Simulation summary

Q³ α-cristobalite SiO2(101) surface (4.9 SiOH nm⁻²), band of the Si-O stretch of OH bonded to Si (mixed with the motion of the slab's own bonds; bend of OH bonded to Si; the highest in wavenumber of 3 such; one mode per cell) at the reacting site after the step O-H* + Si(nPr)(OMe)3 → O-Si(nPr)(OMe)2* + MeOH, cell area 1.6 nm² / GGA-PBEsol (remark: not checked against measurements; the product may have lower forms; rough, from few k-points) / infrared intensity (per cell, summed over both in-plane directions) 42 km/mol
(2×1)-reconstructed Si(100) surface with each dimer capped by one OH and one H and all OH on the same side of the row, band of the N-C stretch of CH3 bonded to N (mixed with the N-C stretch of CH2 bonded to C and N; skeletal bend at Hf bonded to three N and O; the higher in wavenumber of 2 such; 2 modes per cell) at the reacting site after the step O-H* + Hf(NEtMe)4 → O-Hf(NEtMe)3* + HNEtMe, cell area 1.2 nm² / r2SCAN+rVV10 (remark: not checked against measurements; this method's intensities are noisy on Si and Ge, and weak ones by twofold or more; the product may have lower forms) / infrared intensity (per cell, field normal to the surface) 41 km/mol
β-Si3N4(0001) with surface densities of 6.0 nm⁻² for NH2 and 6.0 nm⁻² for NH, band of the rock of CH3 bonded to N (the 3rd highest in wavenumber of 4 such; 4 modes per cell) at the reacting site after the step N-H* + HfCp(NMe2)3 → N-Hf(C5H5)(NMe2)2* + HNMe2, cell area 1.5 nm² / rev-vdW-DF2 (remark: not checked against measurements; the product may have lower forms) / infrared intensity (per cell, field normal to the surface) 1.4 km/mol